Calculated properties

compound  symmetry  functional  remark  result
Cu5LiAs2Se8 (102)  P-4  RPBE  on the LiCu2AsSe4 side of (102), next to As, Li and Se  dissociative adsorption barrier of gas-phase O2 (RPBE) 0.82 eV
ZnRh2MnSb (001)  P4/nmm  RPBE  on (001), with the saddle 0.81 eV below the gas  dissociative adsorption barrier of gas-phase O2 (RPBE) 0.00 eV
Au9MgK2 (010)  Pmmm  RPBE  on (010), next to Au and K  dissociative adsorption barrier of gas-phase O2 (RPBE) 0.84 eV; RPBE energy barrier for O2 dissociation from the molecularly adsorbed state 1.47 eV; ETS for O2 dissociation in RPBE 0.84 eV; RPBE dissociative adsorption energy of O2 (adjacent fragments) -0.20 eV
pyrite-type PdAs2 (100)  -  RPBE  on (100), nearest to As  dissociative adsorption barrier of gas-phase O2 (RPBE) 0.10 eV; RPBE dissociative adsorption energy of O2 (adjacent fragments) -1.90 eV